Calculated properties

Crystal; Symmetry; Case; expt.; Functional; Remark; Result
Zr₃Ti₃Au₂; Pmm2; neutral zirconium-on-gold antisite (site 1 of 2), 32-atom host supercell, chemical potentials taken from the elemental phases; -; r²SCAN; -; defect formation energy 2.5 eV
Cd₅ZnS₃Se₃; Pm; neutral cadmium vacancy (site 4 of 5), 24-atom host supercell, chemical potentials taken from the elemental phases; -; HSE06; doubtful: it includes the strain energy of another functional's geometry; defect formation energy 4.7 eV
cotunnite HfO2; Pnma; Co substituting for Hf, 25% Co; undoped HfO2 (monoclinic, P21/c): band gap 5.7 eV; PBEsol; doubtful: the cells may be in different spin or electronic states, so their differences needn't come from the stated change; "calculated widest band gap in the vicinity of the Fermi level 1.274 eV; calculated highest occupied to lowest unoccupied eigenvalue gap 0.075 eV"
CsYCdBr₆; P312; (112̄0) slab, 3.6 Å thick; -; r²SCAN; -; conduction band minimum below the vacuum level 2.6 eV
InGeGaTe₃; P3m1; (112̄0) slab, 8.4 Å thick; -; r²SCAN; -; average DOS within approximately ±0.2 eV of the Fermi level 0.210 states/eV per atom
Fe₃PtNi₄; Cmmm; -; -; r²SCAN+rVV10; -; formation enthalpy -0.2 eV/atom
Zr3Pt4Sb4; I-42m; neutral Zr vacancy (site 1 of 2), 33-atom cell, from the pure elements; -; PBEsol; -; defect formation energy 4.7 eV
TaV5Nb; P-1; -; -; r²SCAN; -; mean separation ⟨d⟩ between vanadium and its 8 closest neighbors 2.659 angstrom